Computed values

With DFT-HSE06, we obtain for the carbon-scandium pair (C_O–Sc_Hf) in m-HfO2 (charge 0, spin 1/2, on the O site with 3 Hf at a mean 2.08 Å, about C1 symmetry, nucleus: Hf with 7 O at 2.03 to 2.23 Å, 3.13 Å from the atom with the most spin) a net spin within the atom's Voronoi cell of 0.011 electrons, a PAW-sphere s spin population of the atom of 0.001 electrons, a p-projected spin magnetization within the atom's PAW sphere of 0.001 electrons and an atomic d spin population ρ_d (PAW sphere) of 0.009 electrons.